Computed values

intermetallic IrAl in Pm-3m | r2SCAN | mean net Bader charge per Ir atom: -2.33 e | mean net Bader charge per Al atom: 2.33 e